rev-vdW-DF2 predicts that the band of the Hf-N stretch of NH bonded to C and Hf (mixed with the skeletal bend at C bonded to two C and N; skeletal bend at Hf bonded to N and six O; the lower in wavenumber of 2 such; one mode per cell) at the reacting site after the step OH* + aniline → NHPh* + H2O on (-111) facet of monoclinic HfO2 hydroxylated to 2.3 terminal and 2.3 bridging OH sites per nm² (1.3 nm² supercell) (remark: such values missed their lab check in r2SCAN+rVV10; the product may have lower forms; less sure, as it couples to atoms that were held) has a harmonic wavenumber of 352 cm-1. TASK on r2SCAN+rVV10 geometries gives a short-circuited Nb(001)/Hf0.5Zr0.5O2(001)/Nb(001) capacitor with the film in the ferroelectric Pca2_1 phase (monodomain ferroelectric 8 cation layers thick, bcc Nb strained to be commensurate with it, ordered cation sublattice, sharp interfaces, zero of polarization at cubic fluorite) (remark: the same calculation in r2SCAN+rVV10 missed its lab check; includes any change in the interface's bonding) a change in the electron barrier on polarization switching (pointing away from the electrode minus toward it) of 0.35 eV. HSE06 hybrid DFT gives B on Si's site next to Sc on Si's site in 4H-SiC [P63mc] (4H polytype, charge -1, spin 1/2, on the hexagonal site of Si and the quasi-cubic site of Si, about Cs symmetry, nucleus: Si with 4 C at 1.87 to 1.89 Å, 4.53 Å from the atom with the most spin, mean of 2 alike) (remark: the isotropic part lacks core polarization) a principal ²⁹Si hyperfine value (smallest in size) of -6.67 MHz, a principal ²⁹Si hyperfine value (middle in size) of -6.94 MHz and a principal ²⁹Si hyperfine value (largest in size) of -13.0 MHz. r2SCAN meta-GGA gives an O vacancy holding one H (charge 0; as H on metal; the missing O was bonded to 3 Ga; nearest metals Ga at 1.5 Å, Ga at 2.9 Å, Ga at 3.1 Å, Ga at 3.2 Å and Ga at 3.3 Å) in a-GaZnO (Ga:Zn = 5:1) (remark: not checked against measurements; a learned potential made the glass; this form is never the stable one in HSE06) a standard deviation of the whole ESR pattern from In, Ga and H hyperfine splittings of 70.3 mT, a standard deviation of the whole ESR pattern from In, Ga and H hyperfine splittings (without the nucleus that adds most) of 26.3 mT and a participation ratio of the spin (as a share of a cell of about 170 atoms) of 0.042.